r²SCAN predicts that AlFe14Mo (space group No. 65) has a net magnetic moment of 2.17 μB/atom.
r2SCAN+rVV10 gives C15H11MnN12 (space group P-1) a net magnetic moment of 0.10 μB/atom.
r2SCAN+U+rVV10 gives Ni3Ge2O5(OH)4 (space group P31m) a net magnetic moment of 0.33 μB/atom.
r2SCAN+rVV10 gives Be2Br8Cs3 (space group No. 166) a net magnetic moment of 0.08 μB/atom.
r2SCAN+rVV10 predicts that KGdHgSe3 (space group Cmcm) has a net magnetic moment of 0.00 μB/atom.
r²SCAN predicts that FeSiTa (space group No. 189) has a net magnetic moment of 0.00 μB/atom.
r²SCAN gives Am3Cl3O6Ta (space group No. 176) a net magnetic moment of 1.31 μB/atom.
r2SCAN+U gives BaCu2O8V2 (space group No. 2) a net magnetic moment of 0.00 μB/atom.
r2SCAN+U predicts that CoO6PdRh2 (space group No. 65) has a net magnetic moment of 0.14 μB/atom.
r²SCAN gives Pd5Sc4Zr (space group No. 123) a net magnetic moment of 0.07 μB/atom.
r2SCAN+rVV10 predicts that BaBr6HgNp (space group No. 149) has a net magnetic moment of 0.33 μB/atom.
r²SCAN predicts that AlCrMnW (space group No. 216) has a net magnetic moment of 0.50 μB/atom.
r2SCAN+U gives Li4CoTiO6 (space group C2) a net magnetic moment of 0.00 μB/atom.
r2SCAN+U predicts that CdFeO8S2 (space group No. 12) has a net magnetic moment of 0.00 μB/atom.
r²SCAN predicts that AmClF (space group P4/nmm) has a net magnetic moment of 0.00 μB/atom.
r2SCAN+U predicts that KLaFeAmO6 (space group F-43m) has a net magnetic moment of 0.90 μB/atom.
r²SCAN gives iron digermanide (FeGe2) (space group No. 136) a net magnetic moment of 0.00 μB/atom.
r2SCAN+rVV10 predicts that K3Ce2YS6 (space group C2/m) has a net magnetic moment of 0.17 μB/atom.
r2SCAN+U gives Ba3CaMo2O9 (space group No. 5) a net magnetic moment of 0.00 μB/atom.
r2SCAN+U+rVV10 predicts that C12H24Cl2N4NiO18Sr2 (space group No. 2) has a net magnetic moment of 0.03 μB/atom.
r²SCAN predicts that 12H-Ba6Cr2Na2O17Ru2 has a net magnetic moment of 0.00 μB/atom.
r2SCAN+rVV10 gives Ce2Cl2NS (space group No. 26) a net magnetic moment of 0.17 μB/atom.
r²SCAN gives CoIrZr2 (space group No. 38) a net magnetic moment of 0.00 μB/atom.
r²SCAN predicts that Hf2Mn (space group No. 164) has a net magnetic moment of 0.00 μB/atom.
r²SCAN predicts that copper nickel tin selenide (Cu2NiSnSe4) (space group No. 5) has a net magnetic moment of 0.00 μB/atom.
r²SCAN gives Ba5Cu (space group No. 8) a net magnetic moment of 0.14 μB/atom.
r²SCAN predicts that FeRhV2 (space group No. 51) has a net magnetic moment of 0.00 μB/atom.
r²SCAN predicts that Mn2NPt (space group No. 59) has a net magnetic moment of 0.00 μB/atom.
r²SCAN predicts that MgMn5Rh6 (space group No. 71) has a net magnetic moment of 0.00 μB/atom.
r²SCAN predicts that K6O6Pa (space group No. 148) has a net magnetic moment of 0.08 μB/atom.
r²SCAN gives AuNiV (space group No. 107) a net magnetic moment of 0.00 μB/atom.
r²SCAN predicts that KAg4Hg3F12 (space group Im-3) has a net magnetic moment of 0.05 μB/atom.